DFT results

CoNiAu2Sn8 in I4/mmm, tetragonal | AM05 (remark: doubtful: it includes the strain energy of another functional's geometry) | ΔE_mix vs. P4/mmm CoAuSn4 and P4/mmm NiAuSn4 -0.920 meV atom⁻¹